Simulation summary

triclinic InB (P-1, No. 2); r²SCAN; V/N 18 Å³ per atom
Sr2MgMn2As2O2 (I4/mmm); r²SCAN; site magnetic moment (max.) 3.90 μB; saturation magnetisation μ_0M_s 0.00 T; ferromagnetic stabilization energy relative to the lowest competing magnetic order -506 meV per magnetic atom
tetragonal TiVN2 (I4_1/amd, No. 141), double counting: following, bands: pbesol, kelvin: 600; PBEsol+DMFT at 600 K; magnetic-ion contribution to the states at the poorer edge of the DMFT gap (0 if there is no gap or a wide band sets it) 0.00 %
orthorhombic BaU2O6 (Pbcn, No. 60); r²SCAN+U; enthalpy of formation -3.5 eV/atom
tetragonal MnFe(110) (P4/nmm, No. 129); r²SCAN; E_surf 2.0 J m-2
rhombohedral LaCu3FeTc3O12 (R-3, No. 148); r²SCAN+U; stabilisation energy of the lowest-energy order found (collinear or non-collinear) with respect to the candidate's own magnetic order 8.2 meV per magnetic atom; energy gain of noncollinear order at fixed geometry 6.6 meV per magnetic atom; spin-spin angle θ_ij of the nearest noncollinear pair 55 deg; stabilisation energy of non-collinear magnetic order with respect to the lowest-energy collinear order 8.2 meV per magnetic atom; stabilisation energy of non-coplanar magnetic order with respect to the lowest-energy planar or collinear order 0.0 meV per magnetic atom; E_FM − E_min (minimum over collinear and non-collinear orders) 191 meV per magnetic atom
CuBS2 (Pmc21); r²SCAN; mass density 4.07 g/cm³; energy relative to competing phases 44 meV atom⁻¹; E_coh per atom 4.40 eV/atom
GaAl2MoTe6 (P1); r²SCAN+rVV10; V/N 30 Å³ per atom
monoclinic CuRh(SO4)2 (C2/m, No. 12); r²SCAN; V/N 12 Å³ per atom
tetragonal Th4Mn2Ni8Be3Si3As4N4 (I4/mmm, No. 139); r²SCAN (remark: the magnetic order is undecided); site magnetic moment (max.) 3.35 μB; saturation magnetisation μ_0M_s 0.22 T; magnitude of the spin polarization at the Fermi level 10 %; ferromagnetic stabilization energy relative to the lowest competing magnetic order 0.0 meV per magnetic atom
orthorhombic Fe2Ge(100) (Pbcm, No. 57); r²SCAN; E_vac − E_F 4.5 eV
monoclinic CuInSn2SiN4 (P2_1/c, No. 14); r²SCAN+rVV10; mass density 6.12 g/cm³; energy relative to competing phases 133 meV atom⁻¹; E_coh per atom 4.45 eV/atom
orthorhombic SiO2 (Cmc2_1, No. 36); r²SCAN+rVV10; enthalpy of formation -3.0 eV/atom [expt.: SiO2 (α-quartz): formation enthalpy = -3.146 eV/atom (298 K, assessed for consistency with phase equilibria)]
cubic ordered Mg0.25Cd0.75Te (P-43m, No. 215); HSE; calculated direct band gap 2.00 eV
hexagonal FeIn2GaAlO6N (P6_3mc, No. 186); r²SCAN+U; bulk modulus K 196 GPa
hexagonal SrHgSn (P6_3mc, No. 186); r²SCANh; V/N 29 Å³ per atom
tetragonal Mn2Cu (I4/mmm, No. 139); r²SCAN; bulk modulus K 106 GPa
Mg2Sn3O8 (P63mc); r²SCAN; enthalpy of formation -2.1 eV/atom
monoclinic Ge2Nb2O9 (C2/c, No. 15), no spin; r²SCAN+rVV10; enthalpy of formation -2.4 eV/atom
Zn2ZrTiTe6 (Pm); r²SCAN+rVV10; enthalpy of formation -0.7 eV/atom
orthorhombic La2Ni2Se5 (Cmc2_1, No. 36); r²SCAN+rVV10; site magnetic moment (max.) 1.38 μB; saturation magnetisation μ_0M_s 0.00 T
orthorhombic Ni6SiB (Pmc2_1, No. 26); r²SCAN; net magnetic moment μ 0.0 μB/atom
trigonal Mg3Rh2Sb4 (P-3m1, No. 164); r²SCAN+rVV10; mass density 6.47 g/cm³; energy relative to competing phases 84 meV atom⁻¹; E_coh per atom 3.60 eV/atom; N(E_F) 0.23 per eV per atom
monoclinic TaVGe2 (Pm, No. 6); r²SCAN; site magnetic moment (max.) 1.82 μB; saturation magnetisation μ_0M_s 0.00 T; magnitude of the spin polarization at the Fermi level 0.00 %; ferromagnetic stabilization energy relative to the lowest competing magnetic order -68 meV per magnetic atom